Crystal, System, Method, Remark, ε∞ (mean)
"monoclinic ZrO2, space group P21/c, with Ca on 6.25% and Nb on 12.5% of cation sites", "stress-free, Zr26Nb4Ca2O64 SQS supercell, one configuration", r2SCAN+rVV10, not checked against measurements, 4.99
"monoclinic ZrO2, space group P21/c, with Sr on 6.25% and Ta on 12.5% of cation sites", "stress-free, Zr26Ta4Sr2O64 SQS supercell, one configuration", HSE06, not checked against measurements, 4.52
"monoclinic Hf0.5Zr0.5O2, space group P21/c, doped with potassium (6.25% of cation sites) and containing 4.69% compensating oxygen vacancies", "stress-free, Hf15Zr15K2O61 SQS supercell, one configuration", HSE06, not checked against measurements, 4.24
polar o-Hf0.5Zr0.5O2 with 6.25% of the cations replaced by Pr and 1.56% of the O sites left vacant as compensation, "stress-free, Hf15Zr15Pr2O63 SQS supercell, one configuration", HSE06, not checked against measurements, 4.51
"monoclinic ZrO2, space group P21/c, with Ca on 3.12% and W on 3.12% of cation sites", "stress-free, Zr30CaWO64 SQS supercell, one configuration", LDA, not checked against measurements, 5.35
"monoclinic ZrO2, space group P21/c, doped with sodium (6.25% of cation sites) and containing 4.69% compensating oxygen vacancies", "stress-free, Zr30Na2O61 SQS supercell, one configuration", LDA, not checked against measurements, 5.05
"P21/c-phase Hf0.5Zr0.5O2 with 6.25% of cation sites La, 6.25% of cation sites Y and 3.12% of O sites vacant to compensate charge", "stress-free, Hf14Zr14La2Y2O62 SQS supercell, one configuration", r2SCAN+rVV10, not checked against measurements, 4.65
polar o-Hf0.5Zr0.5O2 with 18.8% of the cations replaced by Ho and 4.69% of the O sites left vacant as compensation, "stress-free, Hf13Zr13Ho6O61 SQS supercell, one configuration", r2SCAN, not checked against measurements; the polar phase is strongly distorted; a more distorted form of the stress-free polar phase is lower, 4.66
polar orthorhombic (Pca21) ZrO2 with Al on 6.25% of the cation sites and Cl on 3.12% of the anion sites, "stress-free, one quasi-random Zr30Al2O62Cl2 cell", r2SCAN, not checked against measurements, 4.92
polar orthorhombic ZrO2 (space group Pca2_1) with 3.12% of the cations replaced by Al and 1.56% of the anions replaced by Cl, "stress-free, Zr31AlO63Cl SQS supercell, one configuration", r2SCAN+rVV10, not checked against measurements, 5.01
"monoclinic ZrO2, space group P21/c, with Sr on 6.25% and Nb on 12.5% of cation sites", "stress-free, Zr26Nb4Sr2O64 SQS supercell, one configuration", PBEsol, not checked against measurements, 5.44
polar orthorhombic (Pca21) HfO2 with La on 9.38% of the cation sites and V on 9.38% of the cation sites, "stress-free, Hf26La3V3O64 SQS supercell, one configuration", PBEsol, not checked against measurements; the polar phase is strongly distorted, 5.37
"(Al, P)-codoped t-Hf0.5Zr0.5O2 (P42/nmc) with dopants on 3.12% and 3.12% of cation sites, respectively", "stress-free, Hf15Zr15AlPO64 SQS supercell, one configuration", r2SCAN, "not checked against measurements; the tetragonal cell is distorted, and is tetragonal only on average; the cell is held, and may deform if free", 4.78
tetragonal (P42/nmc) Hf0.5Zr0.5O2 with La on 12.5% of the cation sites and Mo on 6.25% of the cation sites, "stress-free, one quasi-random Hf13Zr13La4Mo2O64 cell", r2SCAN+rVV10, "not checked against measurements; the tetragonal cell is distorted, and is tetragonal only on average", 4.95
"polar orthorhombic (Pca21) HfO2 with Y on 6.25% of the cation sites, Ce on 3.12% of the cation sites and compensating vacancies on 1.56% of the O sites", "stress-free, one quasi-random Hf29Y2CeO63 cell", HSE06, not checked against measurements, 4.40